Within HSE06 on r2SCAN geometries, a Zn atom (neighbours O at 1.88, 1.98 and 2.01 Å; H at 1.68 Å; nearest metal Zn at 2.88 Å; 1.68 Å from the defect) at an O vacancy holding two H (charge 0; as two H on metals; the missing O was bonded to 4 In; nearest metals In at 2.3 Å, In at 2.6 Å, In at 2.6 Å, In at 2.8 Å and Zn at 3.0 Å) in amorphous In-Zn oxide (In:Zn = 1:2) (remark: such values missed their lab check; a learned potential made the glass) is found to have a nuclear quadrupole coupling constant C_Q of ⁶⁷Zn of 14.8 MHz and a η (EFG) of 0.68.

Within HSE06 on r2SCAN geometries, a Zn atom (bonded to 4 O; to 5 O without the defect; 3.45 Å from the defect) at interstitial H (charge -1; as a hydroxyl; nearest metals In at 2.5 Å, Zn at 2.6 Å, Ga at 2.6 Å, In at 2.6 Å and In at 3.0 Å) in amorphous oxide with a metal composition of In:Ga:Zn = 2:1:1 (remark: such values missed their lab check; a learned potential made the glass; it may ionize in a larger cell; metals trap two of the electrons, and in HSE06 such forms are almost never as stable as charge +1; includes a lasting rearrangement of the glass) is found to have a nuclear quadrupole coupling constant C_Q of ⁶⁷Zn of 43.0 MHz.

A Zn atom (bonded to 4 O; 2.54 Å from the defect) at interstitial H (charge -1; as a hydroxyl; nearest metals Zn at 2.4 Å, Zn at 2.5 Å, Zn at 2.6 Å, Ga at 2.6 Å and Zn at 3.0 Å) in amorphous oxide with a metal composition of In:Ga:Zn = 1:3:6 was studied in r2SCAN (remark: such values missed their lab check; a learned potential made the glass; metals trap two of the electrons, and in HSE06 such forms are almost never as stable as charge +1; includes a lasting rearrangement of the glass), where its nuclear quadrupole coupling constant C_Q of ⁶⁷Zn equals -22.3 MHz and its η (EFG) equals 0.41.

A Zn atom (bonded to 4 O; 3.76 Å from the defect) at an O vacancy holding two H (charge +2; as one H on metal and a hydroxyl; the missing O was bonded to 2 Ga and 1 Zn; nearest metals Ga at 1.7 Å, Zn at 1.9 Å, Ga at 2.5 Å, Ga at 3.1 Å and In at 3.5 Å) in amorphous In-Ga-Zn oxide (In:Ga:Zn = 1:3:2) was studied in LAK on r2SCAN geometries (remark: such values missed their lab check; a learned potential made the glass), where its nuclear quadrupole coupling constant C_Q of ⁶⁷Zn equals 24.1 MHz.

Within HSE06 on r2SCAN geometries, a Zn atom (bonded to 4 O; 3.44 Å from the defect) at interstitial H (charge -1; as H on metal; nearest metals In at 1.8 Å, Zn at 2.2 Å, Zn at 2.5 Å, Zn at 3.2 Å and In at 3.3 Å) in amorphous oxide with a metal composition of In:Ga:Zn = 5:1:6 (remark: such values missed their lab check; a learned potential made the glass; usually not the lowest form at this charge) is found to have a nuclear quadrupole coupling constant C_Q of ⁶⁷Zn of 40.4 MHz.

Within HSE06 on r2SCAN geometries, a Zn atom (bonded to 4 O; 3.09 Å from the defect) at interstitial H (charge +1; as a hydroxyl; nearest metals Zn at 2.3 Å, Ga at 2.4 Å, Ga at 2.7 Å, Zn at 2.9 Å and Zn at 3.1 Å) in amorphous oxide with a metal composition of In:Ga:Zn = 1:1:2 (remark: such values missed their lab check; a learned potential made the glass; includes a lasting rearrangement of the glass) is found to have a nuclear quadrupole coupling constant C_Q of ⁶⁷Zn of 20.4 MHz.

A Zn atom (bonded to 3 O; 3.10 Å from the defect) at interstitial H (charge -1; as a hydroxyl; nearest metals Ga at 2.5 Å, In at 2.8 Å, Zn at 3.1 Å, Ga at 3.2 Å and Zn at 5.4 Å) in a-InGaZnO₄ (low density, 5.24 g/cc) was studied in LAK on r2SCAN geometries (remark: such values missed their lab check; a learned potential made the glass; it may ionize in a larger cell; metals trap two of the electrons, and in HSE06 such forms are almost never as stable as charge +1; includes a lasting rearrangement of the glass), where its nuclear quadrupole coupling constant C_Q of ⁶⁷Zn equals 58.8 MHz.

A Zn atom (bonded to 3 O; to 4 O without the defect; 2.56 Å from the defect) at an O vacancy (charge 0; the missing O was bonded to 2 In and 2 Zn; nearest metals In at 1.7 Å, Zn at 2.2 Å, In at 2.4 Å, Zn at 2.6 Å and Zn at 3.3 Å) in amorphous In-Zn oxide (In:Zn = 2:1) was studied in r2SCAN (remark: such values missed their lab check; a learned potential made the glass), where its nuclear quadrupole coupling constant C_Q of ⁶⁷Zn equals 53.9 MHz and its η (EFG) equals 0.30.

Within HSE06 on r2SCAN geometries, a Zn atom (bonded to 4 O; 3.63 Å from the defect) at an O vacancy (charge 0; the missing O was bonded to 2 In, 1 Ga and 1 Zn; nearest metals In at 1.9 Å, In at 2.2 Å, Ga at 2.4 Å, Zn at 3.0 Å and Zn at 3.4 Å) in amorphous oxide with a metal composition of In:Ga:Zn = 2:1:3 (remark: such values missed their lab check; a learned potential made the glass; includes a lasting rearrangement of the glass; the sign means little, as η is near 1) is found to have a nuclear quadrupole coupling constant C_Q of ⁶⁷Zn of 12.9 MHz.

A Zn atom (neighbours O at 1.89, 1.91, 2.16 and 2.36 Å; H at 1.88 Å; nearest metal In at 3.17 Å; 1.86 Å from the defect) at an O vacancy holding one H (charge +1; as H on metal; the missing O was bonded to 1 In and 3 Zn; nearest metals Zn at 1.9 Å, In at 1.9 Å, Zn at 2.1 Å, Zn at 2.6 Å and Zn at 3.3 Å) in a-InZnO (In:Zn = 1:1) was studied in LAK on r2SCAN geometries (remark: such values missed their lab check; a learned potential made the glass), where its nuclear quadrupole coupling constant C_Q of ⁶⁷Zn equals -31.9 MHz and its η (EFG) equals 0.48.

A Zn atom (bonded to 5 O; 2.35 Å from the defect) at interstitial H (charge -1; as a hydroxyl; nearest metals Zn at 2.4 Å, In at 2.5 Å, In at 2.6 Å, In at 2.9 Å and In at 3.1 Å) in amorphous oxide with a metal composition of In:Ga:Zn = 5:1:3 was studied in HSE06 on r2SCAN geometries (remark: such values missed their lab check; a learned potential made the glass; it may ionize in a larger cell; metals trap two of the electrons, and in HSE06 such forms are almost never as stable as charge +1; includes a lasting rearrangement of the glass), where its nuclear quadrupole coupling constant C_Q of ⁶⁷Zn equals 15.9 MHz.

Within HSE06 on r2SCAN geometries, a Zn atom (bonded to 5 O at 1.92 to 2.42 Å) in a-InZnO (In:Zn = 1:5) (defect-free quenched configuration #1) (remark: such values missed their lab check; a learned potential made the glass) is found to have a nuclear quadrupole coupling constant C_Q of ⁶⁷Zn of 17.2 MHz.

Within LAK on r2SCAN geometries, a Zn atom (bonded to 4 O; 2.49 Å from the defect) at interstitial H (charge +1; as a hydroxyl; nearest metals Zn at 2.3 Å, Zn at 2.4 Å, Zn at 2.5 Å, Zn at 2.8 Å and Zn at 3.2 Å) in a-GaZnO (Ga:Zn = 1:1) (remark: such values missed their lab check; a learned potential made the glass) is found to have a nuclear quadrupole coupling constant C_Q of ⁶⁷Zn of -8.0 MHz.

A Zn atom (bonded to 4 O at 1.89 to 2.14 Å) in amorphous oxide with a metal composition of In:Ga:Zn = 1:4:1 (defect-free quenched configuration #1) was studied in r2SCAN with semicore states (remark: such values missed their lab check; a learned potential made the glass), where its nuclear quadrupole coupling constant C_Q of ⁶⁷Zn equals 19.6 MHz.

A Zn atom (bonded to 5 O at 1.91 to 2.43 Å) in amorphous oxide with a metal composition of In:Ga:Zn = 10:1:1 (defect-free quenched configuration #2) was studied in r2SCAN (remark: such values missed their lab check; a learned potential made the glass; the sign means little, as η is near 1), where its nuclear quadrupole coupling constant C_Q of ⁶⁷Zn equals 20.5 MHz and its η (EFG) equals 0.93.

A Zn atom (bonded to 3 O and 1 H; to 4 O without the defect; 1.71 Å from the defect) at an O vacancy holding one H (charge +1; as H on metal; the missing O was bonded to 1 In, 1 Ga and 2 Zn; nearest metals Zn at 2.0 Å, Zn at 2.0 Å, Ga at 2.2 Å, In at 2.9 Å and Zn at 3.1 Å) in amorphous oxide with a metal composition of In:Ga:Zn = 2:1:2 was studied in HSE06 on r2SCAN geometries (remark: such values missed their lab check; a learned potential made the glass; includes a lasting rearrangement of the glass), where its nuclear quadrupole coupling constant C_Q of ⁶⁷Zn equals -10.8 MHz.

A Zn atom (bonded to 5 O; 2.28 Å from the defect) at interstitial H (charge +1; as a hydroxyl; nearest metals Zn at 2.2 Å, Zn at 2.3 Å, In at 2.7 Å, In at 2.8 Å and Zn at 2.9 Å) in amorphous In-Zn oxide (In:Zn = 1:3) was studied in r2SCAN (remark: such values missed their lab check; a learned potential made the glass), where its nuclear quadrupole coupling constant C_Q of ⁶⁷Zn equals 17.5 MHz and its η (EFG) equals 0.82.

A Zn atom (bonded to 3 O; 3.36 Å from the defect) at interstitial H (charge +1; as a hydroxyl; nearest metals Zn at 2.3 Å, Zn at 2.4 Å, Zn at 2.5 Å, Zn at 2.7 Å and Zn at 2.7 Å) in a-GaZnO (Ga:Zn = 1:5) was studied in r2SCAN (remark: such values missed their lab check; a learned potential made the glass; includes a lasting rearrangement of the glass), where its nuclear quadrupole coupling constant C_Q of ⁶⁷Zn equals 53.0 MHz and its η (EFG) equals 0.37.

A Zn atom (bonded to 4 O; 3.55 Å from the defect) at interstitial H (charge -1; as H on metal; nearest metals Ga at 1.6 Å, In at 2.2 Å, Zn at 2.5 Å, In at 3.4 Å and Ga at 3.5 Å) in amorphous oxide with a metal composition of In:Ga:Zn = 1:1:4 was studied in r2SCAN (remark: such values missed their lab check; a learned potential made the glass; usually not the lowest form at this charge; includes a lasting rearrangement of the glass), where its nuclear quadrupole coupling constant C_Q of ⁶⁷Zn equals 9.6 MHz and its η (EFG) equals 0.81.

A Zn atom (bonded to 5 O at 1.99 to 2.37 Å) in amorphous In-Ga-Zn oxide (In:Ga:Zn = 4:2:3) (defect-free, quenched sample 2) was studied in r2SCAN with semicore states (remark: such values missed their lab check; a learned potential made the glass), where its nuclear quadrupole coupling constant C_Q of ⁶⁷Zn equals -13.4 MHz.

Within r2SCAN, a Zn atom (bonded to 4 O; 3.90 Å from the defect) at an O vacancy (charge 0; the missing O was bonded to 1 Ga and 2 Zn; nearest metals Zn at 1.4 Å, Ga at 1.5 Å, Zn at 2.2 Å, Ga at 3.2 Å and Ga at 3.5 Å) in a-GaZnO (Ga:Zn = 1:2) (remark: such values missed their lab check; a learned potential made the glass) is found to have a nuclear quadrupole coupling constant C_Q of ⁶⁷Zn of 30.3 MHz and a η (EFG) of 0.52.

Within r2SCAN with semicore states, a Zn atom (bonded to 4 O at 1.87 to 2.35 Å) in amorphous oxide with a metal composition of In:Ga:Zn = 2:2:1 (defect-free quenched configuration #2) (remark: such values missed their lab check; a learned potential made the glass; the sign means little, as η is near 1) is found to have a nuclear quadrupole coupling constant C_Q of ⁶⁷Zn of 34.2 MHz.

Within LAK on r2SCAN geometries, a Zn atom (bonded to 5 O at 1.93 to 2.21 Å) in amorphous oxide with a metal composition of In:Ga:Zn = 3:2:1 (defect-free quenched configuration #1) (remark: such values missed their lab check; a learned potential made the glass) is found to have a nuclear quadrupole coupling constant C_Q of ⁶⁷Zn of -16.9 MHz.